We ran HSE06 on monoclinic CdCu$_2$SiTeS$_3$ (Cm) and found that its volume per atom is 21.4 Å^3/atom. We ran LDA on hexagonal InAuZr (P6$_3$mc) and found that its volume per atom is 20.0 Å^3/atom. When TiTaCSe2 (P3m1) is calculated with r2SCAN+D3(BJ), the volume per atom is 16.7 Å^3/atom. We ran LDA on cubic Hf$_4$C (Pm$\bar{3}$m) and found that its volume per atom is 17.9 Å^3/atom.